Within evGW0@PBEsol, Rb2LiAlF6 (Fm-3m) is found to have a calculated band gap E_g of 11.97 eV.
Li2BaCaSb2 (P-3m1) was studied in PBE0, where its calculated band gap E_g equals 1.46 eV.